Simulation summary

ZrPt5Zn4 (P4/mmm), (110) surface, 8.2 Å film by DFT-PBEsol → workfunction 4.54 eV
Ni3Sn-type Pt3U(0001) slab, 9.9 Å film by DFT (LDA) → workfunction 4.61 eV
hexagonal Mg3Pd2Ag3 intermetallic (P-62m, No. 189), (10-10) surface, 6.3 Å film by DFT-r2SCAN → workfunction 4.02 eV
Ba2IrO6 (Fm-3m), (110) surface, 11.4 Å film by DFT-r2SCAN → workfunction 5.35 eV
rhombohedral Sc3HfPd4 intermetallic (R-3m, No. 166), (11-20) surface, 11.6 Å film by mTASK → workfunction 2.96 eV
TaGa2Al intermetallic, thin (100)-oriented layer, about 11 Å thick ({110} on the underlying tetragonal axes), with Sn for the outermost Al by N12 → workfunction 4.18 eV
monoclinic NbK2Cl2Br4(001) slab (C2/m, No. 12), 11.8 Å film by TM → workfunction 4.19 eV
rhombohedral Ni3Ge2 (nickel germanide) (R-3m, No. 166), (0001) surface, 6.1 Å film by DFT (LDA) → workfunction 4.83 eV
cubic RuCuAl2 intermetallic (Fm-3m, No. 225), (110) surface, 4.2 Å film by r2SCAN+SOC → workfunction 4.50 eV
Y2ZnAl (P4/mmm), (110) surface, 10.0 Å film by DFT-HSE06 → workfunction 3.62 eV
Fe5Ni intermetallic, thin (010)-oriented layer, about 15 Å thick ({110} on the underlying cubic axes), with Cr for the outermost Fe by DFT-HSE06 (remark: doubtful: the result may owe much to the strain of another method's geometry) → workfunction 4.08 eV
hexagonal RuPt intermetallic (P-6m2, No. 187), (11-20) surface, 6.9 Å film by DFT-PBEsol → workfunction 5.10 eV